DFT results

Q: What does r2SCAN give for orthorhombic CaO₄Sr₃ in Cmmm, no. 65?
A: The net magnetic moment μ is 0.00 Bohr magnetons per atom.

Q: What does r2SCAN give for Nb3GeN in Cmcm?
A: The net magnetic moment μ is 0.00 Bohr magnetons per atom.

Task: estimate the r²SCAN+U result for monoclinic Gd₂Mo₄O₁₅ in P2₁/c, no. 14 (remark: the magnetic order is undecided).
Answer: net magnetic moment μ 0.00 Bohr magnetons per atom

Task: estimate the r2SCAN result for monoclinic HfO₅Te in Cc, no. 9.
Answer: net magnetic moment μ 0.00 Bohr magnetons per atom